crystal  symmetry  case  functional  electron affinity [eV]
(010)-oriented LiCNS surface  Pnma, No. 62  3.6 Å film  hybrid DFT (HSE06)  1.49